Simulation summary

Au6Mg5Cu3 [Amm2] was studied in r2SCAN meta-GGA, where its energy of formation equals -0.30 eV per atom. Within DFT (PBEsol), ZrSnO4 [I41/a] is found to have an energy of formation of -2.56 eV per atom.